DFT results

1. amorphous Ga-Zn oxide (Ga:Zn = 1:1), O atom (bonded to 2 Ga and 1 Zn; 3.13 Å from the defect) at interstitial H (charge +1; as a hydroxyl; nearest metals Ga at 2.4 Å, Zn at 2.5 Å, Ga at 2.6 Å, Zn at 3.1 Å and Zn at 3.1 Å): DFT (r2SCAN) (remark: not checked against measurements; a learned potential made the glass; includes a lasting rearrangement of the glass; without the cell's charged background, about 0.2 eV higher per unit of positive charge; with the core hole its sign may differ) O 1s XPS binding energy shift (initial-state approximation) referenced to the mean of all O sites in the defect-free film -0.22 eV, change in the atom's initial-state O 1s binding energy on introducing the defect 0.10 eV
2. the aqueous cleavage of the Ta-N bond of TaO(OH)2-NHTaO(OH)2 (a cluster model of the oxidised surface of a nitride of Ta) by water, 3 further explicit waters, in pure water, hydrolysis: LC-ωPBE-D3(BJ)/SMD//B3LYP-D4 (remark: this method missed its lab check; the metal has fewer neighbors than in many solids, so may react far more easily than its film; the metal may hold too few waters; ωB97M-V's barriers on metals are below measured ones; forms with a further bridge, which can be much lower, were left out) Gibbs energy of activation at 25 °C taken as the largest increase from the reactants or any preceding minimum 48.5 kJ mol⁻¹, log10 of the reaction rate per bond in 1/s from the Eyring equation for pure water at 25 °C 4.3
3. adsorbate-free W(110), Cl atom (in Cl3Ti; bonded to Ti) of the adsorbed product of the step TiCl4 → TiCl3* + Cl*, coverage 0.88 × 10¹⁴ cm⁻²: PBEsol ΔSCF on r2SCAN+rVV10 geometries (remark: its lab check passed, but had no case like this; the product may have lower forms) binding energy of the Cl 2p3/2 photoemission line (zero at the Fermi level, calibrated using one measured line) 198.36 eV
4. α-Al2O3 (space group R-3c), C on O's site next to Zn on Al's site, charge 0, spin 1/2, about C1 symmetry, nucleus: Al with 6 O at 1.83 to 1.98 Å, 2.89 Å from the atom with the most spin: hybrid DFT (HSE06) (remark: this charge is never the stable one; the sign means little, as η is near 1) ²⁷Al CQ 3.70 MHz, EFG asymmetry (Vxx − Vyy)/Vzz 0.98